DFT results

We ran LC-ωPBE on BaCa3Ge4O12 (Pm) (-2.4% (100) biaxial strain) and found that its computed band-gap energy is 8.99 eV.
We ran HSE06+D3(BJ) on C6H12AgN2O8 (P-1) (at 4 GPa) and found that its computed band-gap energy is 0.00 eV.
When zircon-type hafnium silicate ((001) biaxial strain, ε_∥ = +1%, ε_⊥ = 0) is calculated with HSE06, the computed band-gap energy is 7.12 eV. In the lab, unstrained HfSiO4 (amorphous) shows a band gap of 6.0 eV.
When Ba2BiH (P4/nmm) is calculated with LDA, the computed band-gap energy is 0.48 eV.
When Mg3Hg2Se5 (I-4m2) is calculated with DD-r2SCANH, the computed band-gap energy is 1.60 eV.
We ran r2SCAN+SOC on PtCo4Al5 (P4/m) and found that its computed band-gap energy is 0.00 eV.
We ran LDA on Li2SiSe3 (Cc) and found that its computed band-gap energy is 2.52 eV.
We ran HISS+SOC on Nb3SnGe5 (C2) and found that its computed band-gap energy is 0.00 eV.